## MgTe [P63mc], +2% uniaxial strain along [11-20]
PBEsol results
lattice constant a: 4.550 Å
lattice constant c: 14.77 Å
density: 3.756 g/cm³
mean distance to the nearest neighbour: 2.789 Å
shortest distance from Mg to its first shell of neighbours: 2.787 Å
longest distance from Mg to its first shell of neighbours: 2.801 Å
lab value: unstrained MgTe (wurtzite, P63mc): density 3.85 g/cm³

## Sr2ZrSnS6 (strontium zirconium tin sulfide) [P-3m1, No. 164]
PBEsol results
mean electron effective mass: 0.36 m_e

## Pt3NiSi4 (platinum nickel silicide) [Pm, No. 6]
PBE results
density of states within about 0.2 eV of the Fermi level: 0.262 states/eV per atom

## Ce2Ru3Pt3B4 (cerium ruthenium platinum boride) [P6/mmm, No. 191], ε_[0001] = -0.75%, uniaxial
PBEsol results
energy relative to the unstrained cell: 0.558 meV/atom
uniaxial stress, positive in tension: -1.990 GPa

## Ba2OsAlS6 (barium osmium aluminum sulfide) [Fm-3m, No. 225]
r2SCAN results
formation energy: -1.17 eV/atom

## BiSbTe3, free-standing 2D crystal
SevenNet-0 (machine-learned potential) results
lowest optical phonon at the zone centre (negative if imaginary): 35.55 cm⁻¹

## ordered Cd0.5Zn0.5O [P3m1, No. 156]
AM05 results
remark: doubtful: the gap is so narrow that the bands may be crossed or inverted
computed band gap: 0.05 eV

## rock-salt LiCl [Fm-3m], -1% uniaxial strain along [111]
PET-MAD-S 1.6 (machine-learned potential) results
energy relative to the unstrained cell: 0.311 meV/atom
uniaxial stress, positive in tension: -0.604 GPa